r²SCAN+rVV10 predicts that Rb2CeS3 (C2/m) has a net spin moment of 0.00 μB/atom.
r²SCAN+rVV10 gives NaMg2AlTe4 (P-42m, tetragonal) a net spin moment of 0.00 μB/atom.
DFT-r2SCAN predicts that Hf7TiO16 (P1) has a net spin moment of 0.00 μB/atom.
DFT-r2SCAN gives Co3Rh2Pd4 (R-3m, rhombohedral) a net spin moment of 1.03 μB/atom.
DFT-r2SCAN gives Ni6InTe2 (I4mm, tetragonal) (remark: the magnetic order is undecided) a net spin moment of 0.00 μB/atom.
r²SCAN+D4 predicts that 1T-NbS2 has a net spin moment of 0.00 μB/atom.
r²SCAN-L predicts that NiCu12Ga3 (Im-3m, cubic) has a net spin moment of 0.00 μB/atom.
DFT-r2SCAN predicts that ScMo3 (P4/nmm, tetragonal) has a net spin moment of 0.00 μB/atom.
DFT-r2SCAN gives LuZn8Co15S32 (R3m, rhombohedral) a net spin moment of 0.00 μB/atom.
r²SCANh predicts that Ag8CuMg15Ga7TiS32 (P1, triclinic) has a net spin moment of 0.00 μB/atom.
DFT-r2SCAN gives ZrZnAlGe (I-4m2, tetragonal) a net spin moment of 0.00 μB/atom.
r²SCAN+rVV10 predicts that CdBiSb (P1, triclinic) has a net spin moment of 0.00 μB/atom.
DFT-r2SCAN predicts that Cu16Zn8ThGe7S32 (P-42m) has a net spin moment of 0.00 μB/atom.
r²SCAN+rVV10 gives Cs3NaCd4Te6 (C2) a net spin moment of 0.00 μB/atom.
DFT-r2SCAN gives VS (P6_3/mmc, hexagonal) a net spin moment of 0.00 μB/atom.
DFT-r2SCAN predicts that Sc3SiB6 (P2/m, monoclinic) has a net spin moment of 0.00 μB/atom.
r²SCAN+rVV10 predicts that Cs2Ba2Te3 (R-3m, rhombohedral) has a net spin moment of 0.00 μB/atom.
DFT-r2SCAN predicts that alpha-ZnP2 (P43212) has a net spin moment of 0.00 μB/atom.
DFT-r2SCAN predicts that Sr5Si2IF (I4/mcm, tetragonal) has a net spin moment of 0.00 μB/atom.
HSEsol predicts that TlCu15ZnBe7Ge8Te32 (P1, triclinic) has a net spin moment of 0.00 μB/atom.
r²SCAN+rVV10 gives Ta3S (P4/nmm, tetragonal) a net spin moment of 0.00 μB/atom.
DFT-r2SCAN predicts that W2NiRu (Cmcm, orthorhombic) has a net spin moment of 0.00 μB/atom.
DFT-HSE06 predicts that CuIn8Ga7Al16O48 (P2) (remark: the magnetic order is undecided) has a net spin moment of 0.03 μB/atom.
DFT-r2SCAN predicts that Y4Th3RuGe2Si10 (Pm, monoclinic) has a net spin moment of 0.00 μB/atom.